Calculated properties

[PBEsol] Zr3Ti2NbN6 (zirconium titanium niobium nitride) in C2/m: longitudinal speed of sound in a polycrystal = 8.545 km/s, transverse speed of sound in a polycrystal = 4.925 km/s, elastic Debye temperature = 735.9 K
[r2SCAN] ZrHf2C2 (zirconium hafnium carbide) in Immm: density = 10.30 g/cm³, mean distance to the nearest neighbour = 2.266 Å, lattice constant a = 3.324 Å, lattice constant b = 4.605 Å, lattice constant c = 9.945 Å, mean distance from the Hf site to its 4 nearest neighbours = 2.273 Å
[r2SCAN] HgGaSbTe in R3m: volume = 32 Å³ per atom
[PET-OMat-S (machine-learned potential)] intermetallic Ti2Rh in Fd-3m: formation energy = -0.1 eV per atom